rhombohedral CoAc2Ge (R3m) was studied in r²SCAN+rVV10, where its highest magnetic moment on any atom equals 1.14 Bohr magnetons, its saturation magnetic polarisation Js equals 0.07 T, its unsigned degree of spin polarisation at EF equals 46 % and its energetic preference for ferromagnetism over the lowest-lying alternative ordering equals 10 meV per magnetic atom.
Within r2SCAN, triclinic MnTa48Si15 (P1) is found to have a volume per atom of 16.9 Å3/atom.
orthorhombic AlZr2N (Cmcm) was studied in r2SCAN, where its volume per atom equals 15.9 Å3/atom.
rhombohedral ScNaSe2 (R-3m) was studied in HSE06, where its E_form equals -1.79 eV/atom.
rhombohedral Cu7La6Sb8(3-2-12) (R3) was studied in r2SCAN, where its specific surface energy equals 0.89 J/m².
Within RPBE, monoclinic GaRu3(001) (C2/m) (remark: on (001), nearest to Ru) is found to have an Ea(H2(g) dissociative adsorption, RPBE) of 0.66 eV and a H2 dissociation TS energy (RPBE) of 0.66 eV.
Within r2SCAN, tetragonal Al4Ga7AgTi4(111) (P-42m) is found to have a specific surface energy of 1.59 J/m².
Within r2SCAN, triclinic Al8Cd8MgNa6P16(111) (P1) is found to have a specific surface energy of 0.58 J/m².